DFT results

We ran harmonic transition-state theory on rev-vdW-DF2 on HCOOH* → COOH* + H* on Mo(321) already carrying 10.8 × 10¹⁴ F adatoms/cm² (1.11 nm² cell) (remark: this method missed its lab check on clean surfaces' barriers; any barrier to entering the layer is left out) and found that its log10 of the unblocked reaction probability per gas-surface encounter at 300 °C (no blocking by the layer) is -4.7. When the reaction Ru(Me-amd)2(CO)2* → Ru(CH3NC(CH3)NCH2)(Me-amd)(CO)2* + H* on Ru(10-15) precovered with 5.9 CO per nm² (1.69 nm² cell, Me-amd: N,N'-dimethylacetamidinate) is calculated with harmonic transition-state theory on r2SCAN+rVV10//rev-vdW-DF2 (remark: the same calculation in rev-vdW-DF2 missed its lab check on clean surfaces' barriers; any barrier to entering the layer is left out; may be too fast, as any rise to the separated fragments isn't counted), the log10 of the unblocked reaction probability per gas-surface encounter at 300 °C (no blocking by the layer) is 0.0.